First-principles data

tetragonal ThPtAlGe₂ (#107), (112) surface
functional: r2SCAN+rVV10
surface energy γ: 1.07 J/m²